{"compound": "w-Al0.500Zn0.250Hf0.250N with a 180° domain wall on (10-10)", "system": "zigzag inversion domain boundary (IDB*), single random configuration of 216 sites", "method": "r²SCAN+rVV10", "remark": "not checked against measurements", "domain wall formation energy (DWE) [mJ/m²]": 176, "mean energy barrier for one-step propagation of a planar domain wall [mJ/m²]": 270}
{"compound": "amorphous mixed oxide of indium, gallium and zinc in the atomic proportions 3:2:1", "system": "O atom (neighbours Ga at 1.79 Å (which has 4 O), Zn at 2.01 Å (5 O), In at 2.06 Å (5 O)), quenched structure 6, no defects, broadening of 1 eV, energy axis shifted so the ZnO peak matches experiment", "method": "r²SCAN with half a core hole", "remark": "such values missed their lab check; a learned potential made the glass", "O K-edge absorption threshold (taken at a cross-section of 0.25 Mb) [eV]": 531.94, "centroid energy of the O K-edge absorption spectrum between 528 and 548 eV [eV]": 538.94, "energy of the 1st of 3 peaks in the oxygen K-edge X-ray absorption spectrum [eV]": 534.4, "position of the 2nd of 3 oxygen K-edge absorption peaks [eV]": 537.2, "oxygen K-edge NEXAFS peak position (3rd peak out of 3) [eV]": 545.6}
{"compound": "Co diffusion along the coincidence interface of Cu(111) with Al-terminated wurtzite AlN(0001)", "system": "13:9 lattice match, 13.9° rotation, strains of -2.2% and -2.2% in AlN", "method": "GGA-PBEsol", "remark": "the same calculation in r2SCAN missed its lab check; an idealized interface", "energy of Co in the substitutional position above its ground-state configuration there [eV]": 0.00, "ΔE(Co_Cu–V_Cu) vs. the lowest-energy Co configuration there [eV]": 1.14, "ΔE_int for Co (interstitial or interstitialcy, relative to the most stable Co state there) [eV]": 2.02}
{"compound": "arsenic vacancy (V_As) close to the interface of indium-terminated InAs(001) with HfO2", "system": "1.9 Å deep in InAs, measured from interface 1 (upper cation-terminated (001) face of InAs against HfO2), 4 In neighbours", "method": "HSE", "remark": "one site in one model; one charge is only metastable; includes a wider rearrangement of the stack; not converged with the cell's size; this method missed its lab check; includes rebonding", "1D configuration coordinate offset ΔQ, charge states -1/-3 [amu^½ Å]": 16.8}
{"compound": "TiAl3", "space_group": "I4/mmm", "system": "interstitial helium (He_i) diffusion", "method": "r²SCAN+rVV10 on rescaled r²SCAN geometries", "remark": "not checked against measurements", "classical (001) in-plane migration barrier (no ZPE) [eV]": 0.74, "ZPE-corrected (001) in-plane migration barrier (ZPE from r2SCAN) [eV]": 0.69}
{"compound": "interstitial O in amorphous In-Ga-Zn oxide (In:Ga:Zn = 10:1:1)", "system": "at a site where it rests at charge 0 as a peroxide ion, with O bonded to In at 2.17 Å, In at 2.21 Å, and O bonded to In at 2.16 Å, In at 2.24 Å", "method": "HISS", "remark": "a learned potential made the glass; not checked against measurements, and a related check on crystals missed; a single hole may be bound too weakly; one site in one model", "(1-/2-) thermodynamic transition level below the conduction band edge [eV]": 1.29, "(1-/2-) thermodynamic transition level above the valence band edge [eV]": 1.66}
{"compound": "CH2CHCC(ads) on Rh(100)", "method": "optB88-vdW//rev-vdW-DF2", "remark": "the same calculation in rev-vdW-DF2 missed its lab check", "formation energy (reference species: CH4(g), H2(g)) [eV]": 3.56}
{"compound": "O vacancy with added 2 F near the interface of SiO2 on Si0.75Ge0.25(001) strained to Si", "system": "d_int = 1.8 Å (in a-SiO2, from interface #1)", "method": "HSE", "remark": "one site in one model; its depth differs with its charge", "net spin magnetic moment in charge state 0 [μ_B]": 0.00}
{"compound": "copper on the indium site near the interface of a-HfO2 on a-In3GaZn2O8", "system": "0.6 Å from interface 2 in a-In3GaZn2O8, coordinated by 6 O", "method": "TASK", "remark": "one site in one model; the glass itself may hold the carrier; not converged with the cell's size", "trap energy E_T − E_V for the 0/-1 transition, with respect to the a-In3GaZn2O8 valence band [eV]": 0.86}
{"compound": "substitutional Ni on the W site with an adjacent H adatom in freestanding single-layer 2H-WS2", "method": "HSE", "remark": "the spin is unsure; may be a broken-symmetry spin state; such sites, shapes and spins missed their lab check", "total spin magnetisation (q = +1) [μ_B]": 0.0}
{"compound": "TiB2", "space_group": "P6/mmm", "system": "Ir migration by the vacancy mechanism, on Ti's site, paired with a vacancy of Ti, rich limits set by the pure elements or spontaneous vacancies, ignoring other compounds", "method": "r²SCAN", "remark": "this method missed its lab check; may not be converged with the cell's size; diffusion in real samples may be far faster", "Ti-rich activation energy for diffusion via equilibrium vacancies [eV]": 9.87, "B-rich activation energy for diffusion via equilibrium vacancies [eV]": 6.51}
{"compound": "amorphous mixed oxide of indium, gallium and zinc in the atomic proportions 1:4:1", "system": "Ga atom (bonded to 5 O; 3.12 Å from the defect) at interstitial H (charge -1; as a hydroxyl; nearest metals Zn at 2.4 Å, Ga at 2.5 Å, Zn at 2.6 Å, Ga at 2.6 Å and In at 3.1 Å)", "method": "r²SCAN", "remark": "not checked against measurements; a learned potential made the glass; metals trap two of the electrons, and in HSE06 such forms are almost never as stable as charge +1; includes a lasting rearrangement of the glass; without the cell's charged background, about 0.2 eV higher per unit of positive charge; with the core hole its sign may differ", "initial-state Ga 1s core-level binding energy shift relative to the Ga average in the defect-free film [eV]": -0.31, "defect-induced initial-state shift in the Ga 1s binding energy of the same atom [eV]": 0.15}